Calculated properties

Crystal, Symmetry, Case, Theory, Remark, Surface energy γ [J/m^2]
Mg3Ga(111) surface, Pm-3m, 12.5 Å film, LDA, doubtful: it includes the strain energy of another functional's geometry, 0.69